Simulation summary

r2SCAN meta-GGA run on D023-Ga3Zr (112) (I4/mmm, no. 139) finished: γ_surf = 1.24 J/m²
r2SCAN meta-GGA run on CoCuGa6Ni2 (01-14) (P3m1, no. 156), NSP calculation finished: γ_surf = 1.48 J/m²
r2SCAN+rVV10 run on ZnGa2TeSe3 (P1), (101) surface finished: γ_surf = 0.57 J/m²
r2SCAN+rVV10 run on CuRhSb2Zn2 (114) (I-42d, no. 122) finished: γ_surf = 1.14 J/m²
r2SCAN meta-GGA run on Cu2InNi (001) (Cmcm, no. 63), NSP calculation finished: γ_surf = 1.30 J/m²
r2SCAN meta-GGA run on ZrAl2 (Fd-3m), (110) surface finished: γ_surf = 1.78 J/m²
r2SCAN meta-GGA run on Be3MoN4 (010) (Pmn2_1, no. 31) finished: γ_surf = 0.99 J/m²
r2SCAN meta-GGA run on NaS4SiSr4 (001) (P-42m, no. 111) finished: γ_surf = 0.30 J/m²
r2SCAN meta-GGA run on As4Ba4O3Zn5 (100) (Pmna, no. 53) (remark: may be polar) finished: γ_surf = 0.72 J/m²
r2SCAN meta-GGA run on 3C-AlN (331) (remark: may be polar) finished: γ_surf = 3.33 J/m²
r2SCAN meta-GGA run on CNTaTi (10-10) (P6_3mc, no. 186) finished: γ_surf = 2.42 J/m²
r2SCAN meta-GGA run on AlCo4Fe2Pt9 (001) (P4/mmm, no. 123) finished: γ_surf = 1.98 J/m²
r2SCAN+rVV10 run on Au2InO4Sc (10-17) (R-3m, no. 166) finished: γ_surf = 1.18 J/m²
r2SCAN meta-GGA run on CoCuBe2 (P4/mmm), (110) surface finished: γ_surf = 2.46 J/m²
r2SCAN+U+rVV10 run on Fe2N4O13 (010) (Fdd2, no. 43) finished: γ_surf = 0.26 J/m²
r2SCAN meta-GGA run on AcAsSe (101) (Pnma, no. 62) finished: γ_surf = 0.54 J/m²
r2SCAN meta-GGA run on Ge6Lu2Ni (110) (C2/m, no. 12), NSP calculation finished: γ_surf = 1.25 J/m²
r2SCAN meta-GGA run on MgO5Si2 (010) (Pnna, no. 52) (remark: perhaps lowered by a distortion) finished: γ_surf = 1.27 J/m²
r2SCAN meta-GGA run on AlAs3Ir3Pt2RbZr3 (0001) (R3m, no. 160) finished: γ_surf = 0.45 J/m²
r2SCAN meta-GGA run on SrCa3Lu8O16 (Pm), (30-2) surface finished: γ_surf = 1.28 J/m²
r2SCAN meta-GGA run on Hf2Re5WY (021) (C222_1, no. 20) finished: γ_surf = 2.90 J/m²
r2SCAN meta-GGA run on As2MgO6 (11-22) (P-31m, no. 162) finished: γ_surf = 1.14 J/m²
r2SCAN+rVV10 run on LaPbS (110) (Pmmn, no. 59) finished: γ_surf = 0.74 J/m²
r2SCAN meta-GGA run on TaC (P63/mmc), (10-10) surface finished: γ_surf = 2.29 J/m² [experiment: TaC (phase not stated): mean surface energy 1.29 J/m² (1373 K)]